First-principles data

orthorhombic GaTaO4 (gallium tantalate) (space group Cmc21, no. 36), at 5 GPa; GGA-PBEsol; average volume per atom: 12.0 Å3/atom